With rVV10, we obtain for a Pb_Cr center in cubic Laves phase NbCr2 (1 in 16) (remark: doubtful: it includes the strain energy of another functional's geometry) a ΔE_sub of 2.27 eV.